Formula & Symmetry & System & Theory & Lattice strain perpendicular to the (0001) planes [%] \\
\hline
SiGe & #164 & under biaxial strain of -1.5% in the (0001) plane & DFT-HSE06 & 0.460 \\
Sn4TiS4Se6 & P3m1 & +2.25% biaxial strain in the (0001) plane & r2SCAN+D3(BJ) & -1.788 \\
HfPt$_{3}$S$_{8}$ & #164 & under biaxial strain of -3% in the (0001) plane & r2SCAN+D3(BJ) & 4.461 \\
YNbN$_{2}$ & #194 & under biaxial strain of +3% in the (0001) plane & DFT-r2SCAN & -1.352 \\
Cd$_{4}$ZnS$_{4}$Se & #160 & under biaxial strain of +2.4% in the (0001) plane & DFT-r2SCAN & -1.989 \\
CdSn$_{2}$Se$_{2}$Te & #156 & under biaxial strain of +3% in the (0001) plane & DFT-r2SCAN & -3.621 \\
4H-silicon carbide & - & under biaxial strain of -1.2% in the (0001) plane & DFT-r2SCAN & 0.211 \\
MoSTe & R3m & +1% biaxial strain in the (0001) plane & r2SCAN+D3(BJ) & -0.598 \\